wurtzite AlN (P63mc), S on N's site next to a vacancy of Al, charge -1, spin 1/2, about C1 symmetry, nucleus: N with 4 Al at 1.88 to 1.90 Å, 2.89 Å from the atom with the most spin, the lower in isotropic coupling's size of 2 such / HSE06 / a_iso(¹⁴N): 3.70 MHz / nitrogen-14 anisotropic hyperfine parameter (A∥ − a)/2: 1.83 MHz / e²Qq/h (¹⁴N): -0.04 MHz / Voronoi atomic spin population ρ: 0.031 electrons / local s-channel spin population (PAW-sphere projection): 0.002 electrons / atomic p spin population ρp (PAW sphere): 0.022 electrons
clean Ti(0001) surface, surface Ti atom (bonded to 11 Ti, and to Mo and Cl of the adsorbate; 0.3 Å below the adsorbate-free surface's top heavy atom) beside the adsorbed product of the step MoCl5 → MoCl4* + Cl*, coverage 0.84 per nm² / r2SCAN ΔSCF on r2SCAN+rVV10 geometries (remark: its lab check passed, but had no case like this; the product may have lower forms) / Ti 2p3/2 core-level binding energy relative to EF (calibrated against one experimental peak): 453.38 eV / Ti 2p3/2 relative binding energy (substrate line set to zero): -0.35 eV / Ti 2p3/2 core-level shift excluding final-state screening, relative to the same line of the substrate: -0.45 eV / final-state term of ΔEB(Ti 2p3/2) relative to the substrate peak: 0.10 eV